Calculated properties

OH-terminated wz-CoO(0001), 5.7 bridge-bonded OH per nm², a model for cobalt's native oxide, reaction O-H* + Mo(NtBu)2(NMe2)2 → O-Mo(NtBu)(NHtBu)(NMe2)2* (Mo(NtBu)2(NMe2)2 = bis(tert-butylimido)bis(dimethylamido)molybdenum), 1.40 nm² surface unit cell by HSE06-D3(BJ)//r²SCAN+rVV10 (remark: not checked against measurements) → energy of the adsorbed products relative to the separated reactants -1.73 eV
amorphous HfO₂ with 6.7 OH per nm² after the reaction O-H* + Ru(EtCp)(dmpd) → O-Ru(EtCp)* + Hdmpd, reaction Ru(EtCp)* + H2 → RuH(EtCp)* + H* (with that H on an atom that held the fragment), 1.19 nm² surface unit cell by ωB97M-V//r²SCAN+rVV10 (remark: not checked against measurements; one patch of a glass that a learned potential made; the reference surface relaxed to a lower form) → adsorbed-product state energy with respect to the isolated reactants (with annealing of the surface) 0.38 eV
O-terminated TiN(111) with 1 ML O on the sites of the next N layer and H on 1/3 of the O atoms, reaction Ru(cymene)(chd) → C16H21Ru* + H* (by C-H scission; Ru(cymene)(chd) = (1,3-cyclohexadiene)(p-cymene)ruthenium), 0.93 nm² surface unit cell by rev-vdW-DF2//r²SCAN+rVV10 (remark: not checked against measurements) → energy of the adsorbed products relative to the separated reactants 0.74 eV
amorphous WO₃ with an OH density of 4.1 nm⁻², as a model of native W oxide, reaction Mo(PhEt)2 → C16H19Mo* + H* (by C-H scission; Mo(PhEt)2 = bis(ethylbenzene)molybdenum), 1.46 nm² surface unit cell by optB88-vdW//r²SCAN+rVV10 (remark: not checked against measurements; one patch of a glass that a learned potential made) → energy of the adsorbed products relative to the separated reactants -0.49 eV
dimerized Si(100)-(2×1) slab bearing one NH₂ per dimer along one side of the row and one H per dimer along the other, reaction Si-H* + Ru(tmm)(CO)3 → Si-Ru(CO)3(tmm·H)* (Ru(tmm)(CO)3 = tricarbonyl(trimethylenemethane)ruthenium) at a full inhibitor layer of butanethiol (bound by BuSH + NH2* → C4H9S* + NH3; 3.4 per nm²), 1.18 nm² surface unit cell by optB88-vdW//r²SCAN+rVV10 (remark: not checked against measurements) → energy of the adsorbed products relative to the separated reactants 0.18 eV
OCH₃-functionalized α-cristobalite SiO₂(101) (4.9 groups nm⁻²), reaction Ru(tmm)(CO)3 → Ru(tmm)(CO)2* + CO (Ru(tmm)(CO)3 = tricarbonyl(trimethylenemethane)ruthenium), 1.63 nm² surface unit cell by HSE06-D3(BJ)//r²SCAN+rVV10 (remark: not checked against measurements) → energy of the adsorbed products relative to the separated reactants 1.01 eV, reaction energy to the fully separated products, referenced to the separated reactants 1.13 eV, product desorption energy 0.12 eV
clean tungsten (110) surface, reaction HfCl4 → HfCl3* + Cl* at a full inhibitor layer of octylphosphonic acid (bound by OctPO3H2 → PC8H18O3* + ½ H2; 5.4 per nm²), 1.48 nm² surface unit cell by optB88-vdW//r²SCAN+rVV10 (remark: not checked against measurements; includes a rearrangement of the surface; other bonds change too; the inhibitors move aside, over an unknown barrier) → energy of the adsorbed products relative to the separated reactants -0.12 eV
clean copper (111) surface, reaction Hf(MeCp)2Me2 → Hf(MeCp)Me2* + MeCp* (Hf(MeCp)2Me2 = dimethylbis(methylcyclopentadienyl)hafnium), 1.48 nm² surface unit cell by RPBE//r²SCAN+rVV10 (remark: not checked against measurements) → adsorbed-product state energy with respect to the isolated reactants (with annealing of the surface) 1.64 eV
GaN(0001) with every outermost Ga atom capped, 75% by OH and 25% by H₂O, reaction O-H* + Hf(NMe2)4 → O-Hf(NMe2)3* + HNMe2 (with further changes of bonds; Hf(NMe2)4 = tetrakis(dimethylamido)hafnium), 1.05 nm² surface unit cell by r²SCAN+rVV10 (remark: not checked against measurements; other bonds change too; the polar slab has an unscreened field; the slab has a lower form) → reaction energy to the fully separated products, referenced to the separated reactants -4.04 eV
clean molybdenum (110) surface, reaction MoF6 → MoF5* + F* at a full inhibitor layer of acetylacetone (enol) (bound by Hacac → C5H7O2* + ½ H2; 3.3 per nm²), 1.54 nm² surface unit cell by r²SCAN+rVV10 (remark: not checked against measurements; a product has no bond to the surface, and might desorb) → energy of the adsorbed products relative to the separated reactants -1.72 eV
amorphous MoO₃ with an OH density of 4.1 nm⁻², as a model of native Mo oxide, reaction O-H* + Ru(EtCp)2 → O-Ru(EtCp)* + EtCpH (Ru(EtCp)2 = bis(ethylcyclopentadienyl)ruthenium) at a full inhibitor layer of butylphosphonic acid (bound by BuPO3H2 + OH* → PC4H10O3* + H2O; 3.4 per nm²), less one molecule per cell,, 1.46 nm² surface unit cell by optB88-vdW//r²SCAN+rVV10 (remark: not checked against measurements; a spectator ligand has slipped on or left its metal; a structure isn't fully relaxed; one patch of a glass that a learned potential made; the reference layer relaxed to a lower form) → energy of the adsorbed products relative to the separated reactants 0.74 eV
bare cubic TaN(100), distorted, reaction Mo(cht)(CO)3 → Mo(cht)(CO)2* + CO* (Mo(cht)(CO)3 = tricarbonyl(cycloheptatriene)molybdenum), 1.54 nm² cell by rev-vdW-DF2//r²SCAN+rVV10 (remark: not checked against measurements; a structure isn't fully relaxed; its electronic state is in doubt; the ideal slab's distortion is peculiar to this cell) → adsorbed-product state energy with respect to the isolated reactants (with annealing of the surface) -2.57 eV
clean ruthenium (0001) surface, reaction TiBr4 → TiBr3* + Br* at a full inhibitor layer of aniline (bound by aniline → C6H6N* + ½ H2; 1.9 per nm²), 1.57 nm² surface unit cell by rev-vdW-DF2//r²SCAN+rVV10 (remark: not checked against measurements) → energy of the adsorbed products relative to the separated reactants -3.53 eV
a-Ta₂O₅ at 4.7 OH nm⁻² with surface-bound O-Mo(PhEt)(PhEt·H)* from the bis(ethylbenzene)molybdenum + O-H* step that moves H onto a PhEt ring, reaction Mo(PhEt)(PhEt·H)* + H2 → MoH(PhEt)(PhEt·H)* + H* (with that H on an atom that held the fragment), 1.27 nm² surface unit cell by r²SCAN+rVV10 (remark: not checked against measurements; one patch of a glass that a learned potential made; the precursor's own reaction is doubtful; the reference surface isn't in its lowest form; the slab has a lower form; the surface rearranged as it relaxed) → energy of the adsorbed products relative to the separated reactants 1.01 eV
amorphous Al₂O₃ with 7.2 OH/nm², reaction [C6H6N]* + WOCl4 → Cl* + [C6H6N]WOCl3 at a full inhibitor layer of aniline (bound by aniline + OH* → C6H6N* + H2O; 4.5 per nm²), 1.11 nm² surface unit cell by r²SCAN+rVV10 (remark: not checked against measurements; one patch of a glass that a learned potential made; the slab has a lower form) → reaction energy to the fully separated products, referenced to the separated reactants -0.28 eV
bare NiSi(010), in the setting Pnma, whose b is the shortest axis, reaction MoO2Cl2 → MoOCl2* + O*, 1.13 nm² cell by rev-vdW-DF2//r²SCAN+rVV10 (remark: not checked against measurements; other bonds change too; the slab has a lower form) → energy of the adsorbed products relative to the separated reactants -2.05 eV